| crystal | system | functional | remark | ¹⁷O C_Q [MHz] |
|---|---|---|---|---|
| underdense amorphous InGaZnO4 of density 5.53 g/cm³ | O atom (bonded to 2 Ga and 1 Zn; 3.29 Å from the defect) at an O vacancy holding one H (charge -1; as H on metal; the missing O was bonded to 1 In, 1 Ga and 1 Zn; nearest metals Ga at 1.8 Å, Zn at 1.9 Å, In at 2.6 Å, Ga at 2.8 Å and Ga at 3.4 Å) | HSE06 on r2SCAN geometries | such values missed their lab check; a learned potential made the glass; metals trap two of the electrons, and in HSE06 such forms are almost never as stable as charge +1 | -4.95 |